Computed values

Calculations on Sr₂HoNbO₆ (P2₁/c, monoclinic) (for T = 600 K) with r²SCAN yield an a-axis lattice thermal conductivity of a single 100 nm grain of 1.5 W m⁻¹ K⁻¹, a single-grain lattice thermal conductivity κl (b axis, 100 nm grain) of 1.5 W m⁻¹ K⁻¹ and a single-grain lattice thermal conductivity κl (c axis, 100 nm grain) of 1.5 W m⁻¹ K⁻¹. Calculations on CrTaO₄ (I4₁md, tetragonal) (for T = 300 K) with r2SCAN+U yield an a-axis lattice thermal conductivity of a single 100 nm grain of 7.6 W m⁻¹ K⁻¹, a single-grain lattice thermal conductivity κl (b axis, 100 nm grain) of 7.6 W m⁻¹ K⁻¹ and a single-grain lattice thermal conductivity κl (c axis, 100 nm grain) of 9.4 W m⁻¹ K⁻¹. Calculations on defect chalcopyrite CdIn2Te4 (I-4) (at 300 K) with r2SCAN+rVV10 yield an a-axis lattice thermal conductivity of a single 100 nm grain of 1.6 W m⁻¹ K⁻¹, a single-grain lattice thermal conductivity κl (b axis, 100 nm grain) of 1.6 W m⁻¹ K⁻¹ and a single-grain lattice thermal conductivity κl (c axis, 100 nm grain) of 1.7 W m⁻¹ K⁻¹. Calculations on YCuMnTe3 (Cmcm) (at 300 K) with r2SCAN+rVV10 yield an a-axis lattice thermal conductivity of a single 100 nm grain of 2.2 W m⁻¹ K⁻¹, a single-grain lattice thermal conductivity κl (b axis, 100 nm grain) of 0.31 W m⁻¹ K⁻¹ and a single-grain lattice thermal conductivity κl (c axis, 100 nm grain) of 1.2 W m⁻¹ K⁻¹.